formula  space group  system  theory  remark  result
HfTa5N6  P-3m1  neutral N vacancy (site 1 of 3), 48-atom cell  HSE03  -  density of electronic states g(E) within roughly 0.4 eV on either side of the Fermi level 0.271 states/eV per atom
MnAl  #221  Ni at the Mn position, sublattice concentration 1/16  PBEsol  -  density of electronic states g(E) within roughly 0.4 eV on either side of the Fermi level 0.930 states/eV per atom; near-EF spin polarization -70.71 %; total spin magnetic moment of the cell 26.99 μ_B; maximum local spin moment 2.071 μ_B
YInSnBr₆  #149  (11-20) surface, film 7.4 angstroms in thickness  PBEsol  -  electron affinity χ 3.14 eV
CuGa5Te8  P-42m  neutral Te vacancy (next to 3 Ga), 28-atom cell, from the pure elements  N12  doubtful: it includes the strain energy of another functional's geometry  defect formation energy 2.39 eV
ZrNbMn4  P-3m1  (10-10) surface, 4.2 Å film  r2SCAN  -  density of electronic states g(E) within roughly 0.2 eV on either side of the Fermi level 0.918 states/eV per atom; near-EF spin polarization -4.15 %; maximum local spin moment 4.051 μ_B
In₂Al₃PAs₄  #1  neutral As interstitial, 30-site supercell  AM05  doubtful  total spin magnetic moment of the cell 0.466 μ_B; maximum local spin moment 0.084 μ_B
MgZr₃Ir₂NiAlGa  #6  -  TM  -  density of electronic states g(E) within roughly 0.4 eV on either side of the Fermi level 0.598 states/eV per atom
Rh₃Sn₄  -  thin film exposing the (100) face, roughly 12 angstroms thick  PBEsol  doubtful  density of electronic states g(E) within roughly 0.2 eV on either side of the Fermi level 0.482 states/eV per atom
Zr₇TiN₈  #123  neutral N vacancy (site 3 of 4), relative to the pure elements, supercell of 32 atoms  r²SCAN+SOC  -  defect formation energy 3.34 eV
TaPd  #129  Pb at the Pd position, sublattice concentration 1/16  PBEsol  -  substitution energy E_sub 2.23 eV
Cs₂Cd₂AsBi  #99  -  HSEsol  -  density of electronic states g(E) within roughly 0.4 eV on either side of the Fermi level 0.061 states/eV per atom
AgCuAsO4  I-4  Pt substituting for Ag, 1 in 4  HISS  doubtful  theoretical largest spacing between adjacent energy levels near the Fermi level 2.283 eV
V₂FeS₄  #12  -  r2SCAN  -  volume 15.6 A^3/atom
HfSbTe₄  #12  free-standing 2D crystal, 1 monolayer  HSE03  -  work function φ 5.38 eV
K₃Na₂I₅  #71  (010) surface, film 3.4 angstroms in thickness  HSE06  -  theoretical minimum direct band gap 4.728 eV
LiCeCu2P2  P-3m1  (11-20) surface, 5.9 Å film  PBEsol+SOC  -  density of electronic states g(E) within roughly 0.2 eV on either side of the Fermi level 1.494 states/eV per atom; maximum local spin moment 0.726 μ_B; largest magnitude of the atomic orbital moment μL 0.636 μ_B